DFT results

With r2SCAN, we obtain for Na2ZnSi3O8 in P21, no. 4 an elastic stiffness constant C11 of 100 GPa, an elastic stiffness constant C12 of 38.0 GPa, an elastic stiffness constant C13 of 39.1 GPa, an elastic stiffness constant C22 of 104 GPa, an elastic stiffness constant C23 of 13.2 GPa and an elastic stiffness constant C33 of 87.4 GPa.
With r2SCAN, we obtain for Sr2Pd3Al5 in Ibam, no. 72 a real permittivity ε′ at 633 nm of -11 and an imaginary part of the dielectric constant at a wavelength of 633 nm of 10.